formula & space group & case & method & bulk modulus B [GPa] \\
\hline
ordered Sr$_2$Zn$_{0.5}$Cd$_{0.5}$Sn$_2$OS$_6$ & P$\bar{4}$ & at the lattice parameters of Sr$_4$ZnCdGe$_4$O$_2$S$_{12}$ & r2SCAN meta-GGA & 61 \\